Computed values

We ran transition-state theory on r²SCAN+rVV10 with PBEsol's prefactor on Sn/Ru(10-10) (single adatom) (remark: this method missed its lab check on barriers; the slab's magnetism may be an artefact) and found that its site-to-site jump frequency per path along the second-easiest direction at 25 °C is 2.2e-08 s⁻¹, its site-to-site jump frequency per path along the second-easiest direction at 100 °C is 0.00023 s⁻¹, its site-to-site jump frequency per path along the second-easiest direction at 250 °C is 8.4 s⁻¹ and its site-to-site jump frequency per path along the second-easiest direction at 400 °C is 2800 s⁻¹.
When a single Co adatom on Cu(110) under 1.5% of biaxial tension is calculated with transition-state theory on r²SCAN+rVV10 (remark: not checked against measurements; the adatom is metastable, as it's lower once it enters or rearranges the surface), the site-to-site jump frequency per path along the second-easiest direction at 25 °C is 5.1e-13 s⁻¹, the site-to-site jump frequency per path along the second-easiest direction at 100 °C is 5e-08 s⁻¹, the site-to-site jump frequency per path along the second-easiest direction at 250 °C is 0.025 s⁻¹ and the site-to-site jump frequency per path along the second-easiest direction at 400 °C is 35 s⁻¹.